Computed values

PBE gives RuRh₂CoAl₄ [P4mm] (-1.5% biaxial strain in the (001) plane) a cell volume per atom of 12.8 Å^3/atom.